First-principles data

Crystal & Space group & Method & Mean atomic volume [Å³ per atom] \\
\hline
Li2O7Ti2V & P21/m, #11 & PBE+U & 11.1 \\